compound, case, functional, remark, result
bare Mo(110) slab, "surface Mo atom (bonded to 10 Mo, and to Cl and Si of the adsorbate; 0.1 Å above the adsorbate-free surface's top heavy atom) beside the adsorbed product of the step SiH2Cl* → SiH2* + Cl* (earlier: SiH2Cl2 dissociates at its bond to Cl), adsorbed at an areal density of 0.89/nm²", r²SCAN+rVV10, the product may have lower forms, smallest bonded Mo–Mo distance 2.64 Å; maximum bond distance r_max(Mo–Mo) 3.22 Å; interatomic distance of the Mo-Cl bond (substrate to adsorbate) 2.51 Å; interatomic distance of the Mo-Si bond (substrate to adsorbate) 2.91 Å
"rearranged form of bare C54-TiSi2(001), after adsorbing 23.0 H per nm²", 1.57 nm² surface cell, r²SCAN+rVV10, "a rebuilt layer, which a real surface needn't reach", "mean Bader charge before the modification, lifted surface Si bonded to 3 H of the added atoms -0.52 e; average Bader atomic charge after the modification, for lifted surface Si bonded to 3 of the added H 1.80 e; ⟨d(Si–Ti)⟩ before modification (unbroken back bonds, lifted surface Si bound to 3 added H) 2.623 Å; mean interatomic distance r(Si–Ti) in the modified structure for intact back bonds of outward-displaced surface Si coordinated by 3 added H 2.711 Å"
non-crystalline SiO2 with 4.1 surface OH groups per square nanometer, "reaction O-H* + Ru(EtCp)(dmpd) → O-Ru(EtCp)* + Hdmpd (Ru(EtCp)(dmpd) = (2,4-dimethylpentadienyl)(ethylcyclopentadienyl)ruthenium) at a full inhibitor layer of trimethoxy(propyl)silane (bound by Si(nPr)(OMe)3 + H* → SiC5H13O2* + CH4O; 2.8 per nm²), surface cell area 1.45 nm², p = 10 Pa", transition-state theory on ωB97M-V//r²SCAN+rVV10, "not checked against measurements; from a constrained structure, not a true saddle; one patch of a glass that a learned potential made; the final products' energy is unknown; the slab has a lower form; with estimated vibrations", "log10(net TOF / s⁻¹) at 150 °C, without competing reactions -38.7; log10(net TOF / s⁻¹) at 250 °C, without competing reactions -31.7; log10(net TOF / s⁻¹) at 350 °C, without competing reactions -26.8"
gas-phase reaction SiHMe(OEt)2 + HF → SiHF(OEt)2 + CH4, -, PBE0-D3(BJ), -, "reaction enthalpy at 298 K -144.1 kJ/mol; ΔS(298 K, 1 bar) for the reaction 1 J/(mol K)"